compound; space group; case; functional; remark; result; experiment
Ti2Pt2InSb; I-42d, no. 122; (001) plane strained biaxially by +2.4%, remaining dimensions unchanged; hybrid DFT (HSE06); -; "theoretical smallest valence-to-conduction band gap at the same k-point 1.184 eV; E_strain 21.58 meV atom⁻¹; average in-plane stress (tensile positive) 7.245 GPa"; -
MgTiO3; Cmcm; -; DD-RSH-CAM; -; theoretical smallest valence-to-conduction band gap at the same k-point 4.739 eV; MgTiO3 (R-3): band gap = 3.7 eV (298 K)
Mn2HgS2Te; Imm2, no. 44; -; MACE-MPA-0 (machine-learned potential); not the ground state; K0 38 GPa; -
HgZnSn2Sb4; Ama2, no. 40; -; r2SCANh; doubtful: it includes the strain energy of another functional's geometry; energy relative to the I-4 ordering 26.27 meV atom⁻¹; -
Na2BePbP2; P3m1; -; DFT-PBEsol; doubtful; static relative permittivity 16.4; -
GaAl2As3; P3m1, no. 156; under biaxial strain of +3.6% in the (0001) plane; hybrid DFT (HSE06); -; theoretical bandgap 1.34 eV; -
MoRh2Pt; Pmm2; +1.5% uniaxial strain along [010]; TPSS; -; "mean density of states in a window of roughly ±0.2 eV centred on EF 1.083 states/eV per atom; average band velocity magnitude at EF 3.531 10⁵ m/s"; -
In2Ga5P3As4; R3m, no. 160; at 3 GPa; PET-OMat-S (machine-learned potential); -; cell volume per atom 23.1 Å^3/atom; -
C54 TiGe2; Fddd, no. 70; -; HISS+SOC; -; theoretical bandgap 0.00 eV; band gap = 0 eV (metallic, no gap)
Ba4YAsO8; Cmmm, no. 65; -; SevenNet-0 (machine-learned potential); -; "modulus of rigidity (Hill average) 48.36 GPa; Hill-averaged Young's modulus 122.3 GPa; ν (Hill average) 0.265; isotropic aggregate VP 5.047 km s⁻¹; polycrystalline transverse sound velocity 2.854 km s⁻¹; Debye temperature ΘD from the average sound velocity 368.9 K"; -
Mg2Pt4B; Cmmm, no. 65; at 12 GPa; DFT (r2SCAN); -; "maximum first-shell bond length around boron 2.060 Å; volume change -5.822 %"; -
SrIr3Al2; P6/mmm, no. 191; in the SrIr3Ga2 lattice; DFT-PBEsol; doubtful; mean density of states in a window of roughly ±0.2 eV centred on EF 0.492 states/eV per atom; -